| crystal | symmetry | case | theory | remark | result | lab value |
|---|---|---|---|---|---|---|
| Cd4HgS5 | I-4m2 | (100) surface, 4.2 Å film | DFT (PBE) | - | ionization potential 5.88 eV | - |
| Cd3ZnS2Se2(11-20) slab | R3m | 6.2 Å thick | PBE+D3 | doubtful: it includes the strain energy of another functional's geometry | γ_surf 0.55 J/m2 | - |
| Mg6S5Se | P3m1 | Sb substituting for Se, 1 in 4 | mBJ | doubtful: the moment doesn't fit the electron count, so bands are partly filled on this k-mesh | net spin magnetic moment per cell 0.778 Bohr magnetons; maximum local spin moment 0.254 Bohr magnetons | - |
| wurtzite MgO | P63mc | - | DFT-LDA | - | calculated max. energy gap near E_F 3.134 eV; calculated electronic gap between occupied and empty levels 3.134 eV | MgO (rock-salt, Fm-3m): band gap 7.8 eV (approximate) |
| 3R-molybdenum diselenide | - | sheet, 3 monolayers | r2SCAN meta-GGA | doubtful | EA 4.15 eV | - |
| gold | - | (111) film, roughly 12 Å in thickness, outermost Au sites occupied by Ag | DFT-LDA | - | density of states within about 0.2 eV of the Fermi energy 0.292 states/eV per atom | - |
| InAl2P3 | P3m1 | sheet, 2 layers | rVV10 | - | density of states within about 0.2 eV of the Fermi energy 0.475 states/eV per atom | - |
| YCN | C2/m | - | r2SCAN meta-GGA | - | volume 14.2 Å3/atom | - |
| PtSeTe | P3m1 | neutral Se vacancy, 27-atom host supercell, chemical potentials taken from the elemental phases | PET-OMat-S (machine-learned potential) | - | formation enthalpy 1.62 eV | - |
| HfTiGe2O8 | Immm | neutral O vacancy (next to 2 Ge and 1 Ti), 36-atom cell, from the pure elements | DFT (PBE) | - | formation enthalpy 3.76 eV | - |
| CuAu-ordered InAlAs2 | P-4m2 | neutral Li in an interstitial position, 32-atom host supercell, chemical potentials taken from the elemental phases | DFT (PBE) | - | formation enthalpy 0.22 eV | - |
| TlAlPAs | P3m1 | (11-20) surface, 6.2 Å film | HSE06 hybrid DFT | - | EA 4.51 eV | - |
| CuGaI4 | C2/m | sheet, 3 monolayers | PET-OMat-S+D3(BJ) (machine-learned potential) | - | cleavage energy E_cl 0.31 J/m2 | - |
| WMoSSe3 | P3m1 | substitutional I on the Se site (site 2 of 3), 1-in-12 replacement | PBE+D3(BJ) | - | substitutional energy 1.76 eV | - |
| NbCo2 | R-3m | Ni substituting for Co (site 2 of 2), under +0.5% of biaxial strain in the (111) plane, 6.25% Ni | DFT (PBEsol) | - | density of states within about 0.4 eV of the Fermi energy 1.511 states/eV per atom | - |
| MgCdCl4 | C2/m | sheet, 2 monolayers | PBE+D3(BJ) | - | EA 3.77 eV | - |
| Al3InAs4 | P-43m | - | DFT-LDA | - | E_form -0.40 eV per atom | - |
| TiCuAl2 | Imm2 | (100) surface, 4.1 Å film | DFT (PBE) | - | electron work function 4.13 eV | - |
| KNa2TaNb2O9 | Pm | - | DFT (PBEsol) | doubtful | direction-averaged hole mass m_h (harmonic mean) 1.562 mₑ | - |
| Fe2CoNiB2 | Cm | - | revPBE | - | net spin moment 0.88 μB per atom | - |
| epsilon-Ag3Sn | Pmmn | - | AM05 | - | calculated energy gap 0.00 eV | band gap 0 eV (a metal, no gap) |
| WVS4 | P-6m2 | Sb substituting for V, 1 in 4 | vdW-DF-C09 | - | density of states within about 0.4 eV of the Fermi energy 0.329 states/eV per atom; net spin magnetic moment per cell 0.004 Bohr magnetons; maximum local spin moment 0.001 Bohr magnetons | - |
| ScAlN2 | P4/mmm | - | DFT (PBE) | - | E_form -1.37 eV per atom | - |
| HfSSe | P3m1 | substitutional Bi on the Hf site (site 4 of 5), 1-in-15 replacement | PBE+D3(BJ) | - | unit-cell parameter a 3.675 Å; cell parameter along the c axis 29.71 Å; average distance from the dopant site to its 6 nearest neighbors 2.858 Å; volume change per atom 1.417 % | - |
| CuAl5 | Cmmm | Co substituting for Cu, 1 in 6 | DFT (PBEsol) | - | density of states within about 0.4 eV of the Fermi energy 0.381 states/eV per atom | - |
| TaNbN2 | Imm2 | - | DFT-LDA | - | unit-cell parameter a 2.863 Å; cell parameter along the b axis 2.863 Å; cell parameter along the c axis 10.14 Å; ρ 12.06 g/cm^3; avg. NN distance r_NN 2.188 Å; minimum nearest-neighbour distance 2.183 Å | - |
| open-framework Si (Si24) | Cmcm | (001) surface, 12.7 Å film, hydrogen-capped | HSE06 hybrid DFT | - | ionization potential 4.75 eV | - |
| aluminum nitride | Fm-3m | - | r2SCAN meta-GGA | - | unit-cell parameter a 4.034 Å; ρ 4.148 g/cm^3; avg. NN distance r_NN 2.017 Å; minimum nearest-neighbour distance 2.017 Å | a = 4.045 Å (rock-salt (B1), X-ray powder diffraction); AlN (P63mc): density 3.28 g/cm³ (substrate ceramic) |
| CdTiCl6 | - | sheet | r2SCAN meta-GGA | doubtful: it includes the strain energy of another functional's geometry | E_form -1.62 eV per atom | - |
| Al4PAs3 | Amm2 | neutral interstitial As, 64-atom simulation cell | DFT (PBEsol) | - | largest displacement of a host atom 1.112 Å | - |
| CoAgCu2 | P3m1 | Fe substituting for Co, 25% Fe | WC | - | density of states within about 0.4 eV of the Fermi energy 0.676 states/eV per atom; spin polarisation of the electronic states near the Fermi level -51.58 %; net spin magnetic moment per cell 8.209 Bohr magnetons; maximum local spin moment 2.975 Bohr magnetons | - |
| V2MnCo(110) slab | P4/mmm | 8.1 Å thick | DFT (PBEsol) | - | γ_surf 2.76 J/m2 | - |